Calculated properties

O–P bond cleavage in adsorbed PO on Ir(111), leaving O* and P* was studied in rev-vdW-DF2 (remark: not checked against measurements), where its surface reaction energy ΔE, each adsorbate in its own cell equals 0.29 eV.